Computed values

Compound; Symmetry; System; Method; Surface energy σ [J/m^2]
RuNi; R-3m; (11-20) surface, 7.8 Å film; PBEsol; 2.94
AlB2-type B₂Zr (112̄0); -; 6.3 Å film; PBEsol; 3.77
CSZr₂ MAX phase (112̄0); P6₃/mmc; 8.5 Å film; PBEsol; 2.47
cotunnite-type CaH₂ (010); -; 3.5 Å film; MACE-MPA-0 (machine-learned potential); 0.62